| crystal | symmetry | system | method | remark | result | measured |
|---|---|---|---|---|---|---|
| tetragonal ordered Hf0.5Zr0.5GeO4 | P-42m, No. 111 | - | hybrid DFT (HSE06) | - | energy of formation -2.43 eV per atom | - |
| tetragonal Al2Fe2PdRhTi2 | P-4m2, No. 115 | - | PET-OMat-S (machine-learned potential) | without LO-TO splitting | top optical phonon 390 cm⁻¹ | - |
| orthorhombic In3Rh4Sc | Pmmm, No. 47 | under uniaxial strain of +3% in the [010] direction, other dimensions fixed | DFT-PBEsol | - | density of states within about 0.2 eV of the Fermi level 0.301 states/eV per atom; energy relative to the unstrained cell 10.17 meV/atom; uniaxial stress, positive in tension 6.890 GPa | - |
| monoclinic IrSe4Sn | P2/m, No. 10 | - | rVV10 | - | lowest optical phonon at the zone centre (negative if imaginary) 76.68 cm⁻¹ | - |
| monoclinic Mo3SSe3Te2 | Cm, No. 8 | - | r2SCAN+rVV10 | doubtful: it includes the strain energy of another functional's geometry | energy of formation -0.48 eV per atom | - |
| tetragonal MgO10 | P4/mmm, No. 123 | - | vdW-DF-C09 | - | density of states within about 0.4 eV of the Fermi level 0.802 states/eV per atom | - |
| orthorhombic ordered Cs1.5Rb0.5IrClBr5 | Pmm2, No. 25 | 4 GPa | BEEF-vdW | doubtful: the smearing may have much effect on the result | spin polarisation near the Fermi level -31.12 %; largest spin moment on one atom 0.545 μB | - |
| caesium silver bismuth chloride double perovskite | Fm-3m, No. 225 | -0.75% biaxial strain parallel to (001) | DFT-PBEsol | - | theoretical band gap 1.54 eV | unstrained Cs2AgBiCl6 (double perovskite, Fm-3m): band gap 2.77 eV |
| trigonal Eu2O2Se | P-3m1, No. 164 | - | DFT-PBEsol | - | volume 18.0 Å³ per atom | - |
| 3R-CuLaO2 | - | (10-10)-plane biaxial strain: +1.6%, cell clamped out of plane | DD-r2SCANH+SOC | - | theoretical smallest direct gap 4.605 eV | - |
| orthorhombic ordered Cu2HgSn0.5Ge0.5S4 | Amm2, No. 38 | - | DFT-PBEsol | - | volume 20.2 Å³ per atom | - |
| orthorhombic Al2Cu3Zn | Immm, No. 71 | - | SCAN+rVV10 | doubtful: it includes the strain energy of another functional's geometry | energy relative to the Imma order -2.041 meV/atom | - |
| orthorhombic Nb5Ru | Cmmm, No. 65 | +3% shear, axes [001] and [100] | DFT (r2SCAN) | - | mean distance to the nearest neighbour 2.768 Å; shortest distance from Nb to its first shell of neighbours 2.759 Å; longest distance from Nb to its first shell of neighbours 3.340 Å | - |
| cubic Co2W | Fd-3m, No. 227 | - | TM | doubtful | energy of formation 0.02 eV per atom | - |
| rhombohedral Al4As4BSb | R3m, No. 160 | - | hybrid DFT (HSE06) | - | theoretical band gap 0.00 eV | - |
| In2Al4As5Sb | P3m1 | -0.5% biaxial strain in the (0001) plane | DFT-PBEsol | - | mean electron mass 0.07 electron masses | - |